[r2SCAN+rVV10 with HSE06 band edges] Cmc2_1 Ca3Ti2O7 (100)/Cmc2_1 SrBi2Ta2O9 (100) junction: valence band offset (Ca3Ti2O7 relative to SrBi2Ta2O9) = -0.0657 eV, conduction band offset (Ca3Ti2O7 relative to SrBi2Ta2O9) = 0.231 eV
[r2SCAN+rVV10 with HSE06 band edges] R-3c TeO3 (11-20)/I-42d AgGaTe2 (110) junction: valence band offset (TeO3 relative to AgGaTe2) = -3.34 eV, conduction band offset (TeO3 relative to AgGaTe2) = -1.25 eV
[r2SCAN+rVV10] Ni(111) on TaN(10−11) (ε-TaN structure): interface separation energy = 3.62 J/m2, effective work of adhesion min(W_sep, 2γ_metal) = 3.62 J/m2, wetting angle θ = 62.4 deg, interface distance d_int = 1.49 angstrom
[r2SCAN+rVV10] P-421c Pd4S(110) on P-6m2 WC(10-10), fit 2: work of separation per unit area = 3.85 J/m2, shortest interfacial contact distance = 1.98 angstrom, work function difference (Pd4S minus WC) = -0.694 eV
[r2SCAN+rVV10] I4/mcm BaTe2 (112) covered by Im-3m Nb (100) (remark: this method failed a lab check: work of separation): work of separation per unit area = 2.53 J/m2
[DFT-r2SCAN] a-Sc2Sn2O7/4H-SiC (remark: a learned potential made the glass): insulator mass density ρ = 4.87 g/cm3, optical permittivity of the dielectric = 3.88
[r2SCAN+rVV10 with HSE06 band edges] Fm-3m TiN (100)/P-31m CdAs2O6 (10-10) stack (remark: this method failed a lab check: a barrier's change between two metals on one substrate): barrier height ΦBn = 0.628 eV, barrier height ΦBp = 3.59 eV
[r2SCAN+rVV10 with HSE06 band edges] Pm-3m LaCd(110) on P43212 Cu2S(100) (remark: this method failed a lab check: a barrier's change between two metals on one substrate): barrier height ΦBn = 0.477 eV, barrier height ΦBp = 0.839 eV
[r2SCAN+rVV10] Pm-3m RuAl (110) covered by P6/mmm ScB2 (10-11): work of separation per unit area = 3.89 J/m2, shortest interfacial contact distance = 2.11 angstrom, work function difference (ScB2 minus RuAl) = -0.991 eV
[r2SCAN+rVV10 with HSE06 band edges] PdSe2 monolayer/Ru (10-11) interface (remark: the sheet didn't stay whole; this method failed a lab check: a barrier's change between two contacts, against spectra): barrier height ΦBn = 1.35 eV, barrier height ΦBp = 0.895 eV
[r2SCAN+rVV10] P4/mmm PdHg (111) covered by Fm-3m Pt (111): work of separation per unit area = 2.88 J/m2, shortest interfacial contact distance = 2.61 angstrom, work function difference (Pt minus PdHg) = 1.28 eV
[r2SCAN+rVV10 with HSE06 band edges] WSSe on HfSe2: conduction band offset (WSSe relative to HfSe2) = 1.40 eV